First-principles data

## AlTi<sub>3</sub>CN MAX phase [P-3m1, No. 164]
r2SCAN+SOC results
enthalpy of formation: -1.22 eV/atom

## La<sub>4</sub>Se<sub>3</sub>O<sub>4</sub> [Amm2, No. 38], ε<sub>biax</sub> = -2.4% in the (010) plane
DFT-PBEsol results
direction-averaged in-plane stress σ<sub>ip</sub> (positive for tension): -3.919 GPa